Computed values

Si(100)-(2×1):NH2,H (1 NH2 + 1 H per dimer, all NH2 on one side of the row), reaction N-H* + Sn(NMe2)4 → N-Sn(NMe2)3* + HNMe2 (first ligand exchange), simulation box cross-sectional area: 1.18 nm2 | r²SCAN+rVV10 | change in outward dipole moment per cell from the initial surface to the transition state: 0.19 e Å | Hirshfeld charge Q_Hirsh (reacting H, TS): 0.07 e | Hirshfeld charge Q_Hirsh (reacting Sn, TS): 0.66 e | Δμ_z per cell (z outward, surface after the step minus surface before, any gaseous product removed): 0.35 e Å
amorphous SiO2 with a surface concentration of 1.4 free –OH sites/nm², etch step (*O)2SiF2 + Cl2(g) → (*O)SiClF2 + *OCl (Cl2 breaking the Si-O back bond; once the site has reacted with 1 HF), 1.45 nm² slab cell, reaction at the Si with starting bonds of 1.58 and 1.58 Å to F and 1.59 and 1.61 Å to O, of which the 1.61 Å one is cleaved | r²SCAN+rVV10 (remark: one patch of a glass that a learned potential made; one site of one small amorphous model; other bonds change too; the surface is metastable, as it has a lower form) | change in outward dipole moment per cell from the initial surface to the transition state: -0.01 e Å | outward dipole moment of the cell with the products adsorbed, relative to the unreacted surface: -0.17 e Å